Computed values

compound  system  functional  remark  result
ZrC/β-Ga2O3(001) Schottky contact  -  r2SCAN with HSE06 band edges  this method failed its lab check  ΦBn 0.05 eV; ΦBp 4.13 eV
Er2O2Se(0001)/InVO4(010) heterojunction  -  r2SCAN+rVV10 with HSE06 band edges  4f levels left out  valence band step from InVO4 to Er2O2Se 3.95 eV; conduction band step from InVO4 to Er2O2Se 2.28 eV
rhombohedral CuAlO2(01-12) grown on RbN3(112)  -  r2SCAN+rVV10  -  work of separation (WoS) 0.79 J/m²; shortest nearest-neighbour distance across the interface 2.10 Å; interface dipole barrier 2.41 eV
Si(111)/SiO2 interface with interstitial H, graded model  sheet concentration of 1.95×10¹⁴ atoms/cm²  HSE06 hybrid DFT  another sort of site lies lower; an idealized interface; this method failed its lab check  energy change on moving the impurity from bulk silicon to the interface -0.16 eV
Sc(0001) on TaN(110) (rock salt structure)  -  r2SCAN+rVV10  -  film–substrate separation 1.66 Å
MgAs4(100)/Ga2AsP(112) [zincblende (110)] heterojunction  -  r2SCAN+rVV10 with HSE06 band edges  -  valence band step from Ga2AsP to MgAs4 0.33 eV; conduction band step from Ga2AsP to MgAs4 -0.02 eV
V3Ti on amorphous ZrO2  -  r2SCAN with HSE06 band edges  a learned potential made the glass; doubtful  ΦBp 4.05 eV
P4/mmm TiAl(101) on Pnma MoO3(100)  -  r2SCAN+rVV10  -  shortest nearest-neighbour distance across the interface 1.84 Å; interface dipole barrier -2.16 eV
largely disordered BeIr on amorphous Al2O3, with 4.5 O/nm² at the interface  -  r2SCAN meta-GGA  a learned potential made the glass  workfunction of the detached gate metal 4.958 eV
film of YCo5(0001) on InP(111)B  -  r2SCAN+rVV10 with HSE06 band edges  this method failed a lab check: a barrier's change between two metals on one substrate  ΦBn 0.39 eV; ΦBp 0.99 eV
SnSb2Te4(0001) grown on Sc2S3(001)  -  r2SCAN+rVV10  -  work of separation (WoS) 0.38 J/m²; shortest nearest-neighbour distance across the interface 3.17 Å; interface dipole barrier -0.32 eV
crystalline W3Mg on amorphous HfSiO4  -  r2SCAN meta-GGA  a learned potential made the glass; this method failed its lab check  metal gate effective work function 3.986 eV
crystalline Hf3W on amorphous HfSiO4, with 7 O/nm² at the interface  -  r2SCAN with HSE06 band edges  a learned potential made the glass; doubtful  ΦBp 4.913 eV
GaSb/In0.5625Ga0.4375As0.5625Sb0.4375 on GaSb(110)  -  HSE06 + SOC  -  conduction band step from GaSb to In0.5625Ga0.4375As0.5625Sb0.4375 -0.632 eV; valence band step from In0.5625Ga0.4375As0.5625Sb0.4375 to GaSb 0.262 eV; calculated Eg(GaSb) 0.593 eV; calculated Eg(In0.5625Ga0.4375As0.5625Sb0.4375) 0.223 eV
Os(0001)/diamond-type C(001) stack  -  r2SCAN+rVV10  this method failed its lab check  interfacial cleavage energy 4.18 J/m²; adhesion energy Wad (capped at twice the metal's surface energy) 4.18 J/m²; Young–Dupré contact angle 82 deg
P3121 B2O3(01-11) on P63/mmc BaAgP(10-10)  -  r2SCAN+rVV10  -  work of separation (WoS) 0.28 J/m²; shortest nearest-neighbour distance across the interface 2.80 Å; interface dipole barrier -0.28 eV
Zn/4H-SiC(000-1) Schottky contact  -  r2SCAN meta-GGA  -  interfacial energy γ 1.62 J/m²
LaN(100) grown on BeO(10-10)  -  r2SCAN+rVV10  -  work of separation (WoS) 0.81 J/m²; shortest nearest-neighbour distance across the interface 1.66 Å; interface dipole barrier -1.27 eV
Ti(10-10) grown on LaSF(001)  -  r2SCAN+rVV10  this method failed a lab check: work of separation  work of separation (WoS) 2.24 J/m²
tetragonal HfO2(001)/GaP(100) heterojunction  -  r2SCAN+rVV10 with HSE06 band edges  -  valence band step from GaP to HfO2 -3.58 eV; conduction band step from GaP to HfO2 0.51 eV
Tl/CdS(000-1) Schottky contact  -  r2SCAN with HSE06 band edges  this method failed a lab check: a barrier's change between two contacts on one III–V crystal; this method failed a lab check: a barrier's change between two nitrides or other such compounds on Si or Ge  ΦBn 0.74 eV; ΦBp 1.42 eV
P-62m Pd2Ge(11-21) on R3m GeTe(11-20)  -  r2SCAN+rVV10  -  shortest nearest-neighbour distance across the interface 2.46 Å; interface dipole barrier 0.12 eV
SrIn2P2(0001)/BAs(111)B heterojunction  -  r2SCAN+rVV10 with HSE06 band edges  -  valence band step from BAs to SrIn2P2 0.20 eV; conduction band step from BAs to SrIn2P2 -0.55 eV
I-42d CuBS2(101) on Pnma GeSe(100)  -  r2SCAN+rVV10  -  work of separation (WoS) 0.72 J/m²; shortest nearest-neighbour distance across the interface 2.40 Å; interface dipole barrier 0.27 eV